Q: What does hybrid DFT (HSE06) give for Cu5AgSi (P4/mmm, tetragonal)?
A: The B0 is 112 GPa.

Q: What does MACE-MPA-0 (machine-learned potential) give for Cd2PCl2 (C2/m, monoclinic) (remark: doubtful: it relaxed to a cell whose proportions differ from the given one's by over 8%)?
A: The B0 is 31 GPa.

Task: estimate the DFT (r2SCAN) result for YIn2ScO6 (P1, triclinic).
Answer: B0 163 GPa

Task: estimate the PET-OMat-S (machine-learned potential) result for Y2RuFeZn (Imm2, orthorhombic).
Answer: B0 98 GPa

Task: estimate the DFT (PBEsol) result for Ta3VPt4Al4 (P-43m, cubic).
Answer: B0 182 GPa

Q: What does DFT (PBEsol) give for Zr3V3SiAs2 (P-62m, hexagonal)?
A: The B0 is 165 GPa.

Task: estimate the MACE-MPA-0 (machine-learned potential) result for YLuH4 (P4/nmm, tetragonal) (superlattice period 2 + 2).
Answer: B0 96 GPa

Q: What does PET-MAD-S 1.6 (machine-learned potential) give for InGaAlBAs3N (P1, triclinic)?
A: The B0 is 93 GPa.

Q: What does GAM give for Zn2GeSiN4 (I-4)?
A: The B0 is 167 GPa.

Q: What does DFT (PBEsol) give for LaAl2SiSn (P3m1, trigonal)?
A: The B0 is 67 GPa.

Task: estimate the DFT (PBEsol) result for Ag2GeTe3 (Imm2, orthorhombic).
Answer: B0 49 GPa

Q: What does DFT (PBEsol) give for GeHf2C3 (P3m1, trigonal)?
A: The B0 is 159 GPa.